With HSE06+D3, we obtain for NbOI₂ [C2/m, #12] an I-site bond length averaged over the 2 nearest neighbours of 2.819 Å.